Calculations on delta-AuSn with LAK (remark: doubtful) yield a density of states N(E) averaged over approximately EF ± 0.4 eV of 0.284 states/eV per atom. With SevenNet-l3i5 (machine-learned potential), we obtain for the (11-20) surface of Li2ZnSi3 (P3m1) (8.1 Å film) a surface formation energy of 0.43 J m-2.